DFT results

* the gas-phase reaction MoPhCl5 → MoCl5 + Ph: r²SCAN-D4//PBE0-D3(BJ) (remark: not checked against measurements) bond dissociation enthalpy at 298 K 82.2 kJ/mol
* the gas-phase reaction Ir(thd)(CO)2 → Ir(thd)(CO) + CO, thd: 2,2,6,6-tetramethyl-3,5-heptanedionato: CCSD(T)//PBE0-D3(BJ) (remark: not checked against measurements) bond dissociation enthalpy at 298 K 284.4 kJ/mol
* the gas-phase reaction Ge(NMe2)2(OiPr)2 → Ge(NMe2)2(OiPr) + OiPr: CCSD(T)//PBE0-D3(BJ) (remark: not checked against measurements) bond dissociation enthalpy at 298 K 405.8 kJ/mol
* gas-phase reaction Ni(mmp)2 → Ni(mmp) + mmp, mmp: 1-methoxy-2-methyl-2-propoxo: PBE0-D3(BJ) (remark: not checked against measurements) bond dissociation enthalpy at 298 K 403.8 kJ/mol, reaction entropy at 298 K and 1 bar 214 J/(mol K)
* gas-phase reaction PH2(NHMe) → PH2 + NHMe: ωB97M(2)//PBE0-D3(BJ) (remark: not checked against measurements) bond dissociation enthalpy at 298 K 308.0 kJ/mol
* gas-phase reaction Zn(dmp)2 → Zn(dmp) + dmp, dmp: 3-dimethylaminopropyl: ωB97M(2)//PBE0-D3(BJ) (remark: not checked against measurements) bond dissociation enthalpy at 298 K 335.6 kJ/mol
* the gas-phase reaction CuCl(N2) → CuCl + N2: CCSD(T)//PBE0-D3(BJ) bond dissociation enthalpy at 298 K 116.8 kJ/mol
* the gas-phase reaction NbF4Br → NbF4 + Br: ωB97M(2)//PBE0-D3(BJ) (remark: not checked against measurements) bond dissociation enthalpy at 298 K 287.6 kJ/mol
* gas-phase reaction Ti(OMe)4(PMe3) → Ti(OMe)4 + PMe3: ωB97M(2)//PBE0-D3(BJ) (remark: not checked against measurements) bond dissociation enthalpy at 298 K 37.7 kJ/mol
* gas-phase reaction Mo(CO)5(PH3) → Mo(CO)5 + PH3: ωB97M-V//PBE0-D3(BJ) (remark: this method missed its lab check) bond dissociation enthalpy at 298 K 136.0 kJ/mol, Gibbs energy of reaction at 298 K and 1 bar 99 kJ/mol, Gibbs energy of reaction at 500 K and 1 bar 72 kJ/mol, Gibbs energy of reaction at 700 K and 1 bar 45 kJ/mol
* gas-phase reaction AlF3(thf) → AlF3 + THF, thf: tetrahydrofuran: CCSD(T)//PBE0-D3(BJ) bond dissociation enthalpy at 298 K 160.9 kJ/mol
* gas-phase reaction Co(iPr-amd)3 → Co(iPr-amd)2 + iPr-amd, iPr-amd: N,N'-diisopropylacetamidinato: ωB97M-V//PBE0-D3(BJ) (remark: not checked against measurements; the functionals disagree widely) bond dissociation enthalpy at 298 K 160.6 kJ/mol, Gibbs energy of reaction at 298 K and 1 bar 70 kJ/mol, Gibbs energy of reaction at 500 K and 1 bar 12 kJ/mol, Gibbs energy of reaction at 700 K and 1 bar -43 kJ/mol
* the gas-phase reaction SnF(OH)3 → SnF(OH)2 + OH: CCSD(T)//PBE0-D3(BJ) (remark: not checked against measurements) bond dissociation enthalpy at 298 K 372.6 kJ/mol
* gas-phase reaction InCp → In + Cp: CCSD(T)//PBE0-D3(BJ) (remark: not checked against measurements; spin-orbit coupling is treated only roughly) bond dissociation enthalpy at 298 K 314.3 kJ/mol
* gas-phase reaction Mg(C5Me5)2 → Mg(C5Me5) + C5Me5: ωB97M(2)//PBE0-D3(BJ) (remark: not checked against measurements) bond dissociation enthalpy at 298 K 308.7 kJ/mol
* gas-phase reaction CoF3 → CoF2 + F: r²SCAN-D4//PBE0-D3(BJ) (remark: the program warned about an electronic state) bond dissociation enthalpy at 298 K 344.6 kJ/mol